First-principles data

Y6MgIn5 (space group Cmmm); r2SCAN; permittivity at 633 nm (ε1) -3.3; permittivity at 633 nm (ε2) 25
monoclinic Li2SrNpF8 (space group C2); HSE06; calculated least direct gap 4.06 eV
monoclinic NpAsTe (space group P21/m); HSE06; calculated band gap 0.00 eV
Ce2PrNd3N6 (space group C2/m); r2SCAN; net moment without the 4f moments of Pr and Nd 0.00 μB per formula unit